Computed values

| crystal | symmetry | method | energy of formation [eV/atom] | experiment |
|---|---|---|---|---|
| YAu4Si2 | Cmmm | r²SCAN | -0.47 | - |
| cubic LiTi₃O₄ | Pm3̄m | r²SCAN | -2.71 | - |
| hexagonal CaRh₆Si₄ | P6̄m2 | r²SCAN | -0.96 | - |
| tetragonal LaTe₂ | P4/nmm | r2SCAN+rVV10 | -1.64 | - |
| cubic ThBi₃ | Pm3̄m | r2SCAN+rVV10 | -0.40 | - |
| rhombohedral Zr₂CS | R3̄m | r²SCAN | -1.49 | - |
| KPb2Cl5 | I4/mcm | r2SCAN+rVV10 | -1.68 | - |
| tetragonal SmPt₃B | P4mm | r²SCAN | -1.00 | - |
| tetragonal Rb₂KZn₂F₇ | I4/mmm | r2SCAN+rVV10 | -2.89 | - |
| cubic ZnAl₃ | Pm3̄m | r²SCAN | 0.04 | - |
| tetragonal LiRuCuSi | P4/nmm | PBEsol | -0.38 | - |
| tetragonal Ac₂Se | P4/nmm | PBE | -1.16 | - |
| rhombohedral K₃NbS₄ | R3m | r²SCAN | -1.43 | - |
| LiCa2NpO6 | P21/c | r²SCAN | -2.94 | - |
| ScCr3Se4S2 | C2/m | r2SCAN+rVV10 | -1.13 | - |
| orthorhombic CaCuO₂ | Cmcm | rev-vdW-DF2 | -1.93 | - |
| rhombohedral CaSiF₆ | R3̄m | r²SCAN | -3.73 | CaSiF6 (tetragonal): formation enthalpy = -2824 kJ/mol (298.15 K) |
| trigonal HfSb₂O₆ | P3 | r2SCAN+D4 | -2.15 | - |
| monoclinic LiYCu₄Te₄ | P2/m | r2SCAN+rVV10 | -0.58 | - |
| rhombohedral Ti₃WRe | R3m | r²SCAN | -0.21 | - |
| Hf2GeTe2 | R-3m | r2SCAN+rVV10 | -0.87 | - |
| orthorhombic Cs₄NaGaO₄ | I222 | r²SCAN | -1.56 | - |
| orthorhombic Rb₂HfS₃ | Cmcm | r2SCAN+rVV10 | -1.74 | - |
| tetragonal Zr₂Zn | I4/mmm | r2SCAN+rVV10 | -0.20 | - |
| tetragonal V₂Pd | P4/nmm | r²SCAN | -0.20 | - |
| trigonal Hf₃Ru₂Pd | P3̄m1 | r²SCAN | -0.73 | - |
| hexagonal Li₂PdPt | P6̄m2 | r²SCAN | -0.53 | - |
| monoclinic Rb₃CrN₃ | C2/m | r²SCAN | -0.37 | - |
| tetragonal TlAuBr₄ | I4/mcm | r2SCAN+rVV10 | -0.44 | - |
| orthorhombic NaCaSb | Pnma | r2SCAN+rVV10 | -0.96 | - |
| orthorhombic BeTh₂O₄Se | Pbcm | HSE06 | -3.33 | - |
| cubic NaMgSb | F4̄3m | r²SCAN | -0.47 | - |